{"formula": "CaN4Sr", "sg": "C2", "xc": "DFT (r2SCAN)", "mean onsite force constant of the strontium atoms [N/m]": 114, "mean onsite force constant of the calcium atoms [N/m]": 89, "mean onsite force constant of the nitrogen atoms [N/m]": 333}